First-principles data

formula  symmetry  system  functional  remark  result
an isolated pair of neutral Mg and Si atoms  -  lowest electronic state found, head-on collision, by centre-of-mass energy  scalar-relativistic LDA  not checked against measurements  apsis of the collision at 1 eV 1.863 angstrom; apsis of the collision at 3 eV 1.722 angstrom; apsis of the collision at 10 eV 1.453 angstrom; apsis of the collision at 30 eV 1.112 angstrom; apsis of the collision at 100 eV 0.804 angstrom; apsis of the collision at 300 eV 0.590 angstrom
Ru  P6_3/mmc  Ge_Ru at the unstable stacking fault along the 1/3[1-100] slip path on (0001)  PBEsol on r2SCAN geometries  not checked against measurements; the reference site may not be converged  segregation energy at the site closest to the fault plane (negative = bound) -0.621 eV